DFT results

HfMn<sub>4</sub>Ga (F-43m) was studied in r²SCAN+SOC, where its magnetic anisotropy constant K equals 0.32 MJ/m³ and its anisotropy energy E<sub>ani</sub> equals 0.043 meV per magnetic atom. 193Ir Mössbauer spectroscopy of Ca<sub>3</sub>Ir<sub>2</sub>C (C2/c) was studied in DFT (r2SCAN), where its quadrupole splitting ΔE<sub>Q</sub> of Ir equals -6.59 mm/s, its electric field gradient (EFG) V<sub>zz</sub> at iridium nuclei equals -42.1 ×10²¹ V/m² and its electric field gradient asymmetry η at the iridium nucleus equals 0.30. Within DFT (r2SCAN), SrAuSi (P213) is found to have an electric field gradient (EFG) V<sub>zz</sub> at gold nuclei of 35.8 ×10²¹ V/m² and an electric field gradient asymmetry η at the gold nucleus of 0.00. La2NiIrO6 (P-1) was studied in r²SCAN+U, where its electric field gradient (EFG) V<sub>zz</sub> at iridium nuclei equals -30.4 ×10²¹ V/m², its electric field gradient asymmetry η at the iridium nucleus equals 0.26, its magnitude of the Ir quadrupole coupling constant equals 600 MHz and its highest Ir NQR frequency equals 303 MHz. Within DFT (r2SCAN), Ti<sub>3</sub>Mn<sub>4</sub>P<sub>4</sub> (Immm) is found to have a Weiss constant θ of 309 K. AuAsTeO<sub>6</sub> (P-31c) was studied in r²SCAN+SOC (remark: The undoped crystal's own electrons and holes change the coefficient by 10 μV/K or more up to 10²¹ per cm³ at 300 K, up to 10²¹ at 600 K and up to 10²¹ at 900 K, and the second set's often at heavier doping and lower temperature too. Those values, of which some even have their sign reversed, hang on the overlap, and on giving electrons and holes the same relaxation time. r2SCAN can close a real gap), where its Seebeck coefficient S<sub>a</sub> of the undoped material at room temperature equals 6 μV K⁻¹, its Seebeck coefficient S<sub>a</sub> of the undoped material at 600 K equals -3 μV K⁻¹, its Seebeck coefficient S<sub>a</sub> of the undoped material at 900 K equals -15 μV K⁻¹ and its thermopower S (undoped, c direction, 900 K) equals 25 μV K⁻¹. Within DFT (r2SCAN), Cu<sub>2</sub>HgSiSe<sub>3</sub>S (Cm) is found to have a square root of the a-axis mean-square displacement of Cu at 298 K of 0.136 Å, a square root of the b-axis mean-square displacement of Cu at 298 K of 0.131 Å, a u<sub>rms</sub> of Cu along c at 298 K of 0.137 Å, a square root of the a-axis mean-square displacement of Hg at 298 K of 0.156 Å, a square root of the b-axis mean-square displacement of Hg at 298 K of 0.135 Å and a u<sub>rms</sub> of Hg along c at 298 K of 0.150 Å. Within r²SCAN+SOC, YCoSi (I4/mmm) is found to have a m<sub>L</sub>(Y) with spins along the c direction of -0.005 μB, an Y orbital moment for magnetization along the a axis of -0.005 μB and a Co orbital moment for magnetization along the a axis of 0.029 μB. Ga on Ag's site in α-AgGaO2 (R-3m) was studied in r²SCAN with HSE06 band edges (remark: further charges may be stable), where its emission FWHM at room temperature for electron capture in charge state +2 equals 0.45 eV. TaV<sub>2</sub>Au<sub>2</sub> (I4/mmm) was studied in DFT (r2SCAN), where its electric field gradient (EFG) V<sub>zz</sub> at gold nuclei equals -11.0 ×10²¹ V/m², its electric field gradient asymmetry η at the gold nucleus equals 0.06, its magnitude of the Au quadrupole coupling constant equals 145 MHz and its highest Au NQR frequency equals 72.8 MHz. C<sub>10</sub>H<sub>16</sub>Eu<sub>2</sub>Mo<sub>4</sub>N<sub>2</sub>O<sub>22</sub> (P1) was studied in r²SCAN+U+rVV10, where its average volume per atom equals 10.2 Å³ per atom. Within hybrid DFT (HSE06), C<sub>N</sub> in Mg<sub>8</sub>B<sub>5</sub>N<sub>10</sub>I (Imma) (site 16j at 0.14 0.12 0.1) is found to have a (+/0) CTL above the VBM of 0.51 eV and a (+/0) CTL below the CBM of 3.43 eV.